| compound | system | functional | remark | result |
|---|---|---|---|---|
| hydroxylated rutile SnO2(110) with 4.7 terminal OH and 4.7 bridging OH per nm² | reaction OH* + NH3 → NH2* + H2O (surface group's replacement), cell cross-section 1.29 nm² parallel to the surface | transition-state theory on r2SCAN+rVV10 | not checked against measurements; sensitive to the slab's thickness | log10 of the rate constant of crossing the barrier in s⁻¹ (from the adsorbed state, 300 °C) -7.2; log10 of the rate constant of crossing the barrier in s⁻¹ (from the adsorbed state, 400 °C) -4.3 |
| hydroxylated α-cristobalite SiO2(101) (single silanols, 4.9 OH/nm²) | reaction O-H* + SnBr4 → O-SnBr3* + HBr (first ligand exchange), calculated in a cell of 1.63 square nanometers | transition-state theory on HSE06-D3(BJ)//r2SCAN+rVV10 | r2SCAN+rVV10 missed its lab check on barriers; the products lie above the transition state | log10 of the rate constant of crossing the barrier in s⁻¹ (from the adsorbed state, 300 °C) 4.7; log10 of the rate constant of crossing the barrier in s⁻¹ (from the adsorbed state, 400 °C) 5.7 |
| β-Si3N4(0001) terminated with 6.0 NH2 and 6.0 NH groups per nm² | reaction N-SiF3* + NH3 → N-SiF2(NH2)* + HF (co-reactant's ligand exchange; following N-H* + SiF4 → N-SiF3* + HF; the grafted Si is bonded to one NH of the surface), calculated in a cell of 1.50 square nanometers | transition-state theory on HSE06-D3(BJ)//r2SCAN+rVV10 with a ωB97M-V cluster correction | r2SCAN+rVV10 missed its lab check on barriers; the products lie above the transition state | log10 of the rate constant of crossing the barrier in s⁻¹ (from the adsorbed state, 300 °C) 6.1; log10 of the rate constant of crossing the barrier in s⁻¹ (from the adsorbed state, 400 °C) 7.1 |
| hydrogen-passivated Ge(100)-2×1 surface with one hydrogen atom on each dimer atom | etch step (*Ge)2GeF2 + HF(g) + HF(g) → (*Ge)GeF3 + *GeH + HF(g) (HF breaking the Ge-Ge back bond, with a second HF as the proton's relay; once the site has reacted with 1 HF), computational cell spanning 1.28 nm² in the surface plane | transition-state theory on rev-vdW-DF2//r2SCAN+rVV10 | r2SCAN+rVV10 missed its lab check on barriers; a lower path may exist | log10 of the rate constant of crossing the barrier in s⁻¹ (from the adsorbed state, 25 °C) -18.9; log10 of the rate constant of crossing the barrier in s⁻¹ (from the adsorbed state, 250 °C) -5.3; log10 of the rate constant of crossing the barrier in s⁻¹ (from the adsorbed state, 600 °C) 2.0 |
| hydrogen-passivated Si(100)-2×1 surface with one H bonded to each dimer Si atom | reaction Si-H* + InMe2(dmp) → Si-InMe(dmp)* + CH4 (ligand exchange on a hydrogen-ended surface; dmp = 3-dimethylaminopropyl), calculated in a cell of 1.18 square nanometers | transition-state theory on rev-vdW-DF2//r2SCAN+rVV10 | not checked against measurements | log10 of the rate constant of crossing the barrier in s⁻¹ (from the adsorbed state, 100 °C) -2.7; log10 of the rate constant of crossing the barrier in s⁻¹ (from the adsorbed state, 200 °C) 0.6; log10 of the rate constant of crossing the barrier in s⁻¹ (from the adsorbed state, 300 °C) 2.8; log10 of the rate constant of crossing the barrier in s⁻¹ (from the adsorbed state, 400 °C) 4.3 |
| hydroxylated wurtzite ZnO(0001) bearing 5.6 bridging OH groups per nm² | reaction O-H* + InCl3 → O-InCl2* + HCl (first ligand exchange), calculated in a cell of 1.08 square nanometers | transition-state theory on RPBE//r2SCAN+rVV10 | r2SCAN+rVV10 missed its lab check on barriers; the polar slab has an unscreened field; the saddle may be that of another motion | log10 of the rate constant of crossing the barrier in s⁻¹ (from an intermediate, 100 °C) -11.9; log10 of the rate constant of crossing the barrier in s⁻¹ (from an intermediate, 200 °C) -6.2; log10 of the rate constant of crossing the barrier in s⁻¹ (from an intermediate, 300 °C) -2.4; log10 of the rate constant of crossing the barrier in s⁻¹ (from an intermediate, 400 °C) 0.2 |
| anatase TiO2(001) surface hydroxylated with 4.7 singly coordinated (terminal) OH per nm² | reaction O-TiF3* + H2O → O-TiF2(OH)* + HF (co-reactant's ligand exchange; following O-H* + TiF4 → O-TiF3* + HF; the grafted Ti is bonded to one O and one OH of the surface), cell cross-section 1.28 nm² parallel to the surface | transition-state theory on HSE06-D3(BJ)//r2SCAN+rVV10 | r2SCAN+rVV10 missed its lab check on barriers; the products lie above the transition state | log10 of the rate constant of crossing the barrier in s⁻¹ (from the adsorbed state, 300 °C) 5.6; log10 of the rate constant of crossing the barrier in s⁻¹ (from the adsorbed state, 400 °C) 6.6 |
| otherwise H-covered Si(001)-2×1, with its top layer of Ge | reaction Ga(C2H5)2* → GaH(C2H5)* + C2H4(g) (β-hydride elimination; the group's β H atom goes to the Ga atom that bore the alkyl) at the two atoms of one dimer (Ge-Ga(C2H5)2 and Ge-H), 2.36 nm² cell | transition-state theory on r2SCAN+rVV10 | not checked against measurements; the products lie above the transition state | log10 of the rate constant of crossing the barrier in s⁻¹ (400 °C) 3.2; log10 of the rate constant of crossing the barrier in s⁻¹ (600 °C) 5.3; log10 of the rate constant of crossing the barrier in s⁻¹ (800 °C) 6.6; log10 of the rate constant of crossing the barrier in s⁻¹ (1000 °C) 7.5 |
| otherwise clean Si(001)-2×1, with one C atom in the nearest like top site that isn't bonded to the site | reaction PH2* → PH* + H* (decomposition of an adsorbed fragment; the group's H moves to a surface Si atom that is two bonds from its site) at the two atoms of one dimer (Si-PH2 and Si-H), 2.36 nm² cell | transition-state theory on r2SCAN+rVV10 | this method missed its lab check on barriers; a bare dimer is flat rather than buckled in some state | log10 of the rate constant of crossing the barrier in s⁻¹ (400 °C) 6.4; log10 of the rate constant of crossing the barrier in s⁻¹ (600 °C) 7.8; log10 of the rate constant of crossing the barrier in s⁻¹ (800 °C) 8.7; log10 of the rate constant of crossing the barrier in s⁻¹ (1000 °C) 9.3 |
| zb-ZnS(110) at one H2S per top-layer Zn, with 1/3 of the H2S dissociated into SH and H | reaction S-H* + TiCl4 → S-TiCl3* + HCl (first ligand exchange), cell cross-section 1.22 nm² parallel to the surface | transition-state theory on HSE06-D3(BJ)//r2SCAN+rVV10 | r2SCAN+rVV10 missed its lab check on barriers; the reference surface relaxed to a lower form | log10 of the rate constant of crossing the barrier in s⁻¹ (from the adsorbed state, 300 °C) 6.0; log10 of the rate constant of crossing the barrier in s⁻¹ (from the adsorbed state, 400 °C) 6.9 |
| AlSb (110) surface, otherwise clean | reaction C2H5* → H* + C2H4(g) (β-hydride elimination; the group's β H atom goes to a surface Sb atom that is bonded to its site) at two bonded surface atoms (Al-C2H5 and bare Sb), cell cross-section 1.61 nm² parallel to the surface | transition-state theory on HSE06-D3(BJ)//r2SCAN+rVV10 | not checked against measurements; the products lie above the transition state | log10 of the rate constant of crossing the barrier in s⁻¹ (400 °C) 0.2; log10 of the rate constant of crossing the barrier in s⁻¹ (550 °C) 2.5; log10 of the rate constant of crossing the barrier in s⁻¹ (700 °C) 4.1 |
| clean AlN(000-1) surface with aluminum adatoms in a (2×2) arrangement | reaction GaCl3(g) → GaCl2* + Cl* (dissociative adsorption; GaCl2 goes to the N rest atom and Cl to the Al adatom) at an adatom and the nearest rest atom (bare Al and bare N), cell cross-section 1.00 nm² parallel to the surface | transition-state theory on r2SCAN+rVV10 | this method missed its lab check on barriers | log10 of the rate constant of crossing the barrier in s⁻¹ (from the adsorbed state, 1100 °C) 11.5; log10 of the rate constant of crossing the barrier in s⁻¹ (from the adsorbed state, 1350 °C) 11.9; log10 of the rate constant of crossing the barrier in s⁻¹ (from the adsorbed state, 1600 °C) 12.2 |